First-principles data

## SnPt3Te8 (space group P2/m)
LDA results
density of states within about 0.4 eV of the Fermi energy: 0.377 states/eV per atom

## SrRhAg2F8 (space group I-4m2, #119), at 6 GPa
PBEsol results
density of states within about 0.4 eV of the Fermi energy: 0.405 states/eV per atom
spin polarisation near the Fermi level: 67.45 %
largest local magnetic moment (spin contribution): 0.771 Bohr magnetons

## Cu4AlInS6 (space group Cm, #8), under uniaxial strain of -1% in the [001] direction
PBEsol results
density of states within about 0.4 eV of the Fermi energy: 0.490 states/eV per atom
E_strain: 0.428 meV per atom
applied uniaxial stress (σ > 0 for tension): -0.741 GPa

## Co13Ir3 (space group P4/mmm, #123)
HSE06 results
density of states within about 0.4 eV of the Fermi energy: 0.355 states/eV per atom
spin polarisation near the Fermi level: -37.44 %
largest local magnetic moment (spin contribution): 2.227 Bohr magnetons

## SnSi7C3Ge5 (space group R3m)
HISS results
density of states within about 0.4 eV of the Fermi energy: 0.027 states/eV per atom

## RhIn3 (space group P42/mnm, #136)
LDA results
density of states within about 0.4 eV of the Fermi energy: 0.360 states/eV per atom

## Co2AlSi (space group Fm-3m), no spin
r2SCAN results
density of states within about 0.4 eV of the Fermi energy: 0.762 states/eV per atom
ΔE vs. the FM-initialized calculation: 160.1 meV per Co atom

## RhPdIn2 (space group P4/mmm, #123), ordering with P4/mmm symmetry, 33% of pairs unlike
r2SCAN results
remark: doubtful
density of states within about 0.4 eV of the Fermi energy: 0.421 states/eV per atom
ΔE vs. Fm-3m order: -21.55 meV per atom

## BaCoBi2 (space group Cmcm, #63), FM
PBEsol results
density of states within about 0.4 eV of the Fermi energy: 0.769 states/eV per atom
spin polarisation near the Fermi level: -14.51 %
largest local magnetic moment (spin contribution): 0.352 Bohr magnetons

## TaNb11 (space group Immm), +1% biaxial strain in the (010) plane
PBEsol results
density of states within about 0.4 eV of the Fermi energy: 1.410 states/eV per atom
E_strain: 1.782 meV per atom
mean in-plane normal stress in the tension-positive convention: 1.572 GPa

## VW4S6Se4 (space group P3m1, #156)
optB88-vdW results
density of states within about 0.4 eV of the Fermi energy: 0.512 states/eV per atom
spin polarisation near the Fermi level: 2.62 %
largest local magnetic moment (spin contribution): 0.641 Bohr magnetons

## SrAg2BiF8 (space group P-1, #2)
PBEsol results
density of states within about 0.4 eV of the Fermi energy: 0.477 states/eV per atom

## HfZrTi2Pd4Cu4In4 (space group I-42m), on the lattice of HfZrTi2Pd4Cu4Al4
r2SCAN results
density of states within about 0.4 eV of the Fermi energy: 0.398 states/eV per atom

## WTiSn2Te8 (space group C2/m, #12)
PBEsol results
density of states within about 0.4 eV of the Fermi energy: 0.584 states/eV per atom

## Fe2Pt5Zn (space group I4/mmm, #139), AFM, alternating (001) planes
HSE12 results
density of states within about 0.4 eV of the Fermi energy: 0.276 states/eV per atom
largest local magnetic moment (spin contribution): 3.738 Bohr magnetons

## YFeCd5 (space group P4/mmm, #123), -0.8% biaxial strain parallel to (110)
PBEsol results
remark: not the ground state
density of states within about 0.4 eV of the Fermi energy: 0.836 states/eV per atom
largest local magnetic moment (spin contribution): 2.536 Bohr magnetons
E_strain: 0.810 meV per atom
mean in-plane normal stress in the tension-positive convention: -0.823 GPa

## Sc2In4Te3S5 (space group Pm, #6), under +1.5% shear between [100] and [010]
r2SCAN+D3(BJ) results
density of states within about 0.4 eV of the Fermi energy: 0.309 states/eV per atom
E_strain: 0.396 meV per atom
shear component of the stress tensor: 0.306 GPa

## Nb3TiO8 (space group Pmmm, #47)
r2SCAN results
density of states within about 0.4 eV of the Fermi energy: 0.495 states/eV per atom

## FeGa (space group Pm-3m)
PBEsol results
density of states within about 0.4 eV of the Fermi energy: 1.105 states/eV per atom
spin polarisation near the Fermi level: -60.75 %
largest local magnetic moment (spin contribution): 0.731 Bohr magnetons

## Cu12Sn3Sb (space group Fmm2), on the lattice of Ag12Sn3Sb
r2SCAN results
density of states within about 0.4 eV of the Fermi energy: 0.292 states/eV per atom

## YCu2Ni2In (space group P-4m2, #115)
PBEsol results
density of states within about 0.4 eV of the Fermi energy: 0.642 states/eV per atom

## Au6InGe (space group Cmmm)
r2SCAN results
density of states within about 0.4 eV of the Fermi energy: 0.326 states/eV per atom
ΔE vs. I4/mmm order: 6.210 meV per atom

## Nb2W4C3N3 (space group P3m1, #156)
TM results
density of states within about 0.4 eV of the Fermi energy: 0.273 states/eV per atom

## Ti4CuTe8 (space group F-43m, #216)
r2SCAN results
density of states within about 0.4 eV of the Fermi energy: 0.667 states/eV per atom
modulus of rigidity (Hill average): 21.09 GPa
isotropic Young's modulus in the Voigt–Reuss–Hill (VRH) scheme: 55.09 GPa
elastic stiffness constant C11: 73.91 GPa
elastic stiffness constant C12: 34.09 GPa
elastic stiffness constant C44: 21.92 GPa